Calculated properties

We ran DFT (PBEsol) on the (101̄0) surface plane of Sc₂Fe₃Al [P6₃/mmc] (d_slab = 4.3 Å) and found that its mean distance to the nearest neighbour is 2.398 Å, its distance between the film's outermost nuclei is 3.158 Å and its shortest distance between two atoms is 2.203 Å.
We ran r2SCAN meta-GGA on the (110) surface plane of Nb₅W₄Mo [P4/mmm] (d_slab = 6.8 Å) and found that its mean distance to the nearest neighbour is 2.753 Å, its distance between the film's outermost nuclei is 4.559 Å and its shortest distance between two atoms is 2.716 Å.
We ran DFT (PBEsol) on the (112̄0) surface plane of EuCdPb [P6₃mc] (d_slab = 10.0 Å) and found that its mean distance to the nearest neighbour is 3.023 Å, its distance between the film's outermost nuclei is 7.844 Å and its shortest distance between two atoms is 2.939 Å.
We ran r2SCAN meta-GGA on the (110) surface plane of TiSe [Pnma] (d_slab = 6.0 Å) and found that its mean distance to the nearest neighbour is 2.481 Å, its distance between the film's outermost nuclei is 6.219 Å and its shortest distance between two atoms is 2.415 Å.
We ran DFT (PBEsol) on the (112̄0) surface plane of RbScGeBr₆ [P312] (d_slab = 10.5 Å) and found that its mean distance to the nearest neighbour is 2.656 Å, its distance between the film's outermost nuclei is 10.55 Å and its shortest distance between two atoms is 2.468 Å.
When the (100) surface plane of KAg₂SbSe₄ [I4̄2m] (d_slab = 14.0 Å) is calculated with HSE06 hybrid DFT (remark: doubtful: the cells may differ in a second way, such as a distortion that only some of them made, so their differences needn't come from the stated change), the mean distance to the nearest neighbour is 2.626 Å.
We ran DFT (PBEsol) on a (11-20) film of TaCo2NiSi5 (about 8 Å thick (on the ordered crystal's own axes), with Ru for the outermost Co) and found that its mean distance to the nearest neighbour is 2.322 Å, its height between the outermost atoms is 5.974 Å and its distance from a replaced site to the nearest atom of the rest of the film is 2.360 Å.
When the (100) surface of Hf2WIrO8 [Cmm2] (10.2 Å film) is calculated with r2SCAN meta-GGA, the mean distance to the nearest neighbour is 1.949 Å, the distance between the film's outermost nuclei is 9.495 Å and the shortest distance between two atoms is 1.810 Å.
When the (010) surface plane of Cd₂HgTe₃ [Cc] (d_slab = 6.9 Å) is calculated with HSE06 hybrid DFT, the mean distance to the nearest neighbour is 2.784 Å, the distance between the film's outermost nuclei is 4.977 Å and the shortest distance between two atoms is 2.764 Å.
When the (001) surface plane of Sc₃AlN₄ [Pmmn] (d_slab = 12.3 Å) is calculated with HSE06 hybrid DFT, the mean distance to the nearest neighbour is 2.095 Å, the distance between the film's outermost nuclei is 10.63 Å and the shortest distance between two atoms is 1.963 Å.
We ran r2SCAN meta-GGA on the (010) surface plane of YPdGa₂ [Cmcm] (d_slab = 15.0 Å) and found that its mean distance to the nearest neighbour is 2.680 Å, its distance between the film's outermost nuclei is 13.16 Å and its shortest distance between two atoms is 2.556 Å.
We ran r2SCAN meta-GGA on the (010) surface plane of PdAuBi₄ [P2₁/c] (d_slab = 10.2 Å) and found that its mean distance to the nearest neighbour is 2.745 Å, its distance between the film's outermost nuclei is 8.202 Å and its shortest distance between two atoms is 2.714 Å.
When the (101̄0) surface plane of MgAu₂Ga [P6₃/mmc] (d_slab = 3.8 Å) is calculated with r2SCAN meta-GGA, the mean distance to the nearest neighbour is 2.673 Å, the distance between the film's outermost nuclei is 2.652 Å and the shortest distance between two atoms is 2.665 Å.
When the (001) surface plane of Mo₄AlS₈ [I4̄m2] (d_slab = 9.7 Å) is calculated with r2SCAN meta-GGA, the mean distance to the nearest neighbour is 2.301 Å, the distance between the film's outermost nuclei is 7.598 Å and the shortest distance between two atoms is 2.268 Å.
When a two-dimensional crystal of Sb₂Se₃ is calculated with DFT (PBEsol), the mean distance to the nearest neighbour is 2.692 Å, the height between the outermost atoms is 6.027 Å, the lattice constant a is 3.972 Å, the lattice constant b is 9.943 Å and the mean distance from Se to its nearest neighbour is 2.698 Å.
When the (112̄0) surface plane of Ta₂Nb₂C₃ [R3̄m] (d_slab = 7.8 Å) is calculated with r2SCAN meta-GGA, the mean distance to the nearest neighbour is 2.096 Å, the distance between the film's outermost nuclei is 6.300 Å and the shortest distance between two atoms is 2.022 Å.